Calculated properties

formula	space group	method	E_form [eV/atom]
monoclinic HfNb₄N₅	C2/m, monoclinic	PBEsol	-1.38